Computed values

isolated neutral Ga–As diatomic system, lowest state found, head-on (180° c.m. scattering), c.m. energies
functional: scalar-relativistic LDA
remark: not checked against measurements
classical turning point at 1000 eV: 0.580 angstrom
classical turning point at 3000 eV: 0.4042 angstrom

OH-terminated amorphous SiO2 (4.1 OH nm⁻²), reaction O-H* + Hf(NMe2)4 → O-Hf(NMe2)3* + HNMe2 (Hf(NMe2)4 = tetrakis(dimethylamido)hafnium) at a full inhibitor layer of bis(dimethylamino)dimethylsilane (bound by SiMe2(NMe2)2 + H* → SiC4H12N* + C2H7N; 2.1 per nm²), cell footprint 1.45 nm²
functional: HSE06-D3(BJ)//r2SCAN+rVV10
remark: not checked against measurements; one patch of a glass that a learned potential made; the slab has a lower form
transition-state energy referenced to the reactants at infinite separation: -0.12 eV
transition-state energy relative to the adsorbed state: 0.64 eV
reaction energy from the separated reactants to the adsorbed products: -1.08 eV
reaction energy from the separated reactants to the separated products: -0.76 eV

Al/Sc-terminated Al3Sc(111) with adsorbed AlBrCl2
functional: optB88-vdW//rev-vdW-DF2
remark: the same calculation in rev-vdW-DF2 missed its lab check on binding energies
ΔG_ads (harmonic approximation, 200 °C, 10 Pa): -0.73 eV
ΔG_ads (harmonic approximation, 300 °C, 10 Pa): -0.48 eV
ΔG_ads (harmonic approximation, 400 °C, 10 Pa): -0.24 eV

glassy HfSiO4, reaction Hf-O + NH3 → Hf-NH2 + H-O of one molecule with one Hf-O bond, single representative site, r(Hf–O) = 2.07 Å, 6 O on the attacked Hf, 1 Si + 2 Hf on the leaving O, angles to the bond 100°/141°
functional: r2SCAN+rVV10
remark: not checked against measurements; a learned potential made the glass; the search is unsure in glasses with a metal
pre-reaction complex (PRC) formation energy from the free gas molecule and the empty glass host: -0.42 eV

a-BN (sp²), reaction B-N + H2 → B-H + H-N of one molecule with one B-N bond, scission of a representative 1.45 Å bond, with 3 N around the attacked boron and 3 B around the leaving nitrogen, whose other bonds lie 116° and 130° from it
functional: r2SCAN on r2SCAN+rVV10 geometries
remark: barely checked against measurements; the glass is a bond-switching model; probably about 0.2 eV too low, to judge by coupled cluster on molecules; the attacked bond doesn't fully break
TS energy (relative to the isolated molecule and bare glass): 2.05 eV
E_act with respect to the molecule's most favorable state next to the bond: 0.66 eV

gas-phase reaction ZrCp2(OiPr)2 → ZrCp2(OiPr) + OiPr
functional: a collision-limit estimate on r2SCAN-D4//PBE0-D3(BJ)
remark: not checked against measurements
log10 of the upper limit to the high-pressure-limit rate constant (s⁻¹) at 200 °C: -21.6
log10 of the upper limit to the high-pressure-limit rate constant (s⁻¹) at 300 °C: -14.2
log10 of the upper limit to the high-pressure-limit rate constant (s⁻¹) at 400 °C: -9.0

OH-terminated amorphous InGaZnO4 (6.9 OH nm⁻²), reaction O-H* + Hf(NMe2)4 → O-Hf(NMe2)3* + HNMe2 (Hf(NMe2)4 = tetrakis(dimethylamido)hafnium) at a full inhibitor layer of (dimethylamino)trimethylsilane (bound by SiMe3(NMe2) + H* → SiC3H9* + C2H7N; 3.4 per nm²), 1.16 nm² supercell, gas pressure 10 Pa
functional: transition-state theory on rev-vdW-DF2//r2SCAN+rVV10
remark: not checked against measurements; a surface atom is drawn up, over an unknown barrier; an unconfirmed saddle; one patch of a glass that a learned potential made; the slab has a lower form; with estimated vibrations
log10(r_net / s⁻¹) per site at 150 °C, competing reactions neglected: -31.1
log10(r_net / s⁻¹) per site at 250 °C, competing reactions neglected: -26.3
log10(r_net / s⁻¹) per site at 350 °C, competing reactions neglected: -23.0

wurtzite AlN (P63mc), Ag on Al's site, in its lowest form at each charge
functional: HSE06
remark: not checked against measurements
P_min (q = -2, EF at VBM), lowest principal value of the elastic dipole tensor Pij (P > 0 for expansion): 2.9 eV
second-largest principal value of the elastic dipole tensor Pij at q = -2 with the Fermi level at the valence band edge (positive sign for expansion): 22.4 eV
most positive principal value of the elastic dipole tensor for charge state -2, Fermi level pinned at the VBM (positive for an expansive defect): 22.4 eV

(001) face of silicon (2×1 structure, rest of the surface covered with H), band of the Ge-Si stretch of SiH3 bonded to Ge (mixed with the motion of the slab's own bonds; one mode per cell) at the reacting site after the step Si2H6(g) → SiH3* + SiH3* (at the two atoms of one dimer (bare Si and bare Ge)), cell covering 2.4 square nanometres
functional: PBEsol
remark: not checked against measurements; the product may have lower forms
IIR per cell (E ⊥ surface): 0.0 km/mol

gas-phase dissociative ionization e⁻ + Al(tBu) → Al⁺ + tBu + 2 e⁻
functional: CCSD(T)//ωB97X-D3(BJ)
remark: not checked against measurements
reaction threshold energy from thermochemistry at 0 K: 8.47 eV

a free-standing (100) film of 8 cation layers cut from tetragonal (P42/nmc) ZrO2, indexed on a 3.6 × 3.6 × 5.2 Å cell, with 5 H2O taken up on each face per 37 Å² cell
functional: one-shot HSE06 on r2SCAN+rVV10 orbitals and geometries
remark: not checked against measurements; some molecules are loosely bound and turn easily; sensitive to the arrangement of H; the k-mesh can miss a band edge
average ionization potential of the two surfaces: 6.79 eV
electron affinity E_vac − EC (avg. of both sides): 0.93 eV
theoretical band gap (counting any surface states): 5.87 eV

amorphous Si3N4 surface with 4.3 NH2 nm⁻² and 4.3 NH nm⁻², reaction N-H* + SiH4 → N-SiH3* + H2, cell footprint 1.16 nm²
functional: ωB97M-V//r2SCAN+rVV10 with a CCSD(T) cluster correction
remark: not checked against measurements; its edge-sharing tetrahedra may be unusually reactive; one patch of a glass that a learned potential made; the slab has a lower form
reaction energy from the separated reactants to the adsorbed products: -0.73 eV
reaction energy from the separated reactants to the separated products: -0.63 eV
reaction energy for desorption of the gaseous product: 0.10 eV